Calculated properties

[RPBE on rescaled r2SCAN geometries] MoSi2 (space group I4/mmm), H trapped at a vacancy of Si, H next to 1 Mo and 4 Si (remark: not checked against measurements): binding energy of interstitial hydrogen to the vacancy excluding ZPE (positive for attraction) = 1.46 eV, energy released when the vacancy captures an interstitial H atom (positive if exothermic, with r²SCAN zero-point correction) = 1.53 eV
[PBEsol on rescaled r2SCAN geometries] niobium monocarbide (space group #225), one N atom captured by the Nb monovacancy (remark: not checked against measurements): log₁₀ c_v for 50% N trapping at 100 °C (c_v in vacancies per host atom) = -56.5, log₁₀ c_v for 50% N trapping at 400 °C (c_v in vacancies per host atom) = -31.4, log₁₀ c_v for 50% N trapping at 800 °C (c_v in vacancies per host atom) = -19.8
[HSE06 on r2SCAN geometries] amorphous In-Ga mixed oxide with a molar In-to-Ga ratio of 3:1, nearest metal to an H on metal at an O vacancy holding two H (charge 0) (remark: such values missed their lab check, which had only other elements; a learned potential made the glass): mean absolute nuclear quadrupole coupling constant C_Q of indium-115 across 7 sites where that atom is indium = 190 MHz, smallest ¹¹⁵In NMR quadrupolar coupling magnitude C_Q among 7 sites where the atom in question is indium = 80 MHz, highest absolute value of C_Q(¹¹⁵In) across 7 sites occupied by indium = 249 MHz, 1σ dispersion in the magnitude of C_Q (e²qQ/h) for ¹¹⁵In over 7 indium sites = 59 MHz
[r2SCAN] rutile TiO2 (space group P42/mnm), Mo on Ti's site, net spin 1 μB at charge +1 and 2 μB at charge 0 (remark: depends on the cell's size; this method missed its lab check): (+/0) level relative to the valence band maximum = 1.89 eV, donor ionization energy (+/0) = 0.32 eV